Simulation summary

1. K2NiF4-type Sr2CrO4, bands: r2scan, kelvin: 600: r2SCAN+DMFT on the frontier bands at 600 K instantaneous local moment √⟨m_z²⟩ from DMFT for the frontier bands 1.98 μB
2. W2Fe3P (space group P63/mmc): DFT (r2SCAN) net magnetic moment μ 0.00 μB per atom